Simulation summary

r²SCAN run on rhombohedral ScNi₃ intermetallic in R3̄m finished: K0 = 167 GPa
r²SCAN+rVV10 run on TiTaTe4 in C2/m finished: K0 = 33 GPa
r²SCAN+rVV10 run on triclinic C₁₂H₁₀F₃N₃O in P1̄ finished: K0 = 12 GPa
r²SCAN+rVV10 run on triclinic Sr₂Sn(Se₄)(OH)₆·6H₂O in P1̄ finished: K0 = 34 GPa
r²SCAN run on orthorhombic Y₃Ga₅ intermetallic in Pnma finished: K0 = 77 GPa
r²SCAN run on monoclinic Cr₃Pd₇ intermetallic in C2/m finished: K0 = 162 GPa
r²SCAN run on KNO2 in Cm finished: K0 = 16 GPa
r²SCAN+U run on Zn2Mn(PO4)2 in P-1 finished: K0 = 90 GPa
r²SCAN+rVV10 run on tetragonal barium oxide Ba₂O in P4/nmm finished: K0 = 19 GPa
r²SCAN run on hexagonal titanium ruthenium telluride Ti₆RuTe₂ in P6̄2m finished: K0 = 130 GPa
r²SCAN+rVV10 run on triclinic AgCN₄H₄ in P1̄ finished: K0 = 32 GPa
r²SCAN+U run on trigonal scandium chromium niobium oxide ScCrNbO₆ in P3̄1c finished: K0 = 185 GPa
r²SCAN+rVV10 run on tetragonal cadmium zinc selenide CdZn₃Se₄ in P4̄m2 finished: K0 = 64 GPa
r²SCAN run on monoclinic Y₄AgSe₂S in P2/m finished: K0 = 76 GPa
r²SCAN run on tetragonal BaIn₄Sn₃ intermetallic in P4/mmm finished: K0 = 40 GPa
r²SCAN+rVV10 run on monoclinic Ba₆P₂I₃Br in C2/m finished: K0 = 30 GPa
r²SCAN+rVV10 run on orthorhombic lanthanum silver oxide La₃AgO in Cmcm finished: K0 = 60 GPa
r²SCAN+rVV10 run on triclinic SeF in P1 finished: K0 = 13 GPa
r²SCAN+U run on rhombohedral NiFe(BO₃)₂ in R3̄ finished: K0 = 165 GPa
r²SCAN run on hexagonal K₃LaTe₂O₉ in P6₃/mmc finished: K0 = 90 GPa
r²SCAN run on tetragonal La₂RuPN in P4/nmm finished: K0 = 100 GPa
r²SCAN run on tetragonal Yb₂IrIn₈ intermetallic in P4/mmm finished: K0 = 65 GPa
r²SCAN run on tetragonal hafnium cobalt silicide Hf₄Co₄Si₇ in I4/mmm finished: K0 = 198 GPa
r²SCAN run on tetragonal Zr₂AuAl intermetallic in P4/mmm finished: K0 = 122 GPa